In0.0625Al0.3125Ga0.625N/Al0.125Ga0.875N on GaN(0001) by HSE06 with spin–orbit coupling (remark: this method failed a lab check: barrier for holes) => hole barrier from the first layer into the second 0.032 eV
YInO3/Y0.5Bi0.5ScO3 on PbSnO3(001) by a dielectric-dependent hybrid with spin–orbit coupling => hole barrier from the first layer into the second -0.571 eV, calculated first layer's gap 4.701 eV, calculated second layer's gap 4.106 eV
F-43m AlAs(110) on Fm-3m HfO2(110) by r2SCAN+rVV10 => work of separation 1.33 J/m², shortest distance across 1.73 Å, interface dipole 2.43 eV
Ga in place of In at the interface of TiN(001) on InP(001), 1.43×10¹⁴ per cm² by r2SCAN (remark: the Fermi level reaches a band edge; an idealized interface; this method failed its lab check on Si and Ge) => shift of the electron barrier (doped less clean) 0.02 eV
Ti/O-terminated diamond(111) Schottky junction by r2SCAN => interface energy -5.97 J/m²
SrHf0.5Ti0.5O3/PbTiO3 on Sr0.5Pb0.5TiO3(001) by a dielectric-dependent hybrid with spin–orbit coupling (remark: this method failed a lab check: barrier for electrons) => electron barrier from the first layer into the second -1.001 eV
Ag(001) on a MoSi-terminated Mo3Si(001) substrate by r2SCAN+rVV10 => work of separation 2.40 J/m², work of adhesion (at most twice the metal's surface energy) 2.40 J/m², contact angle 31 degrees, spacing 2.25 Å
Tl(0001)/CuPN2(100) Schottky contact by r2SCAN+rVV10 with HSE06 band edges (remark: this method failed a lab check: a barrier's change between two metals on one substrate) => electron barrier 2.13 eV, hole barrier 1.16 eV
Ni3Sb on β-Ga2O3(100) by r2SCAN => interface energy 1.10 J/m²
Cu2HgSiTe4(001) covered by AlP(100) by r2SCAN+rVV10 with HSE06 band edges => valence offset (film less substrate) -0.65 eV, conduction offset (film less substrate) 0.92 eV
LiCoO2(0001) covered by Ba5Nb4O15(0001) by r2SCAN+rVV10 with HSE06 band edges => valence offset (film less substrate) -2.03 eV, conduction offset (film less substrate) -2.18 eV
film of Ni3P(110) on TaB2(10-12) by r2SCAN+rVV10 => work of separation 3.58 J/m², shortest distance across 2.04 Å, contact potential 0.82 eV